DFT results

With r²SCAN, we obtain for oxygen vacancy with 2 incorporated hydrogen atoms near the interface of amorphous Al2O3 on amorphous SiO2 (2.1 Å from interface 1 on the amorphous Al2O3 side) (remark: one site in one model; an unsure charge correction; a lower structure may be missing; not checked against measurements) a binding energy (positive if bound) relative to 2 separate atoms of interstitial H 2.1 Å into the amorphous Al2O3 (Fermi level at mid-gap of amorphous Al2O3) of 1.33 eV.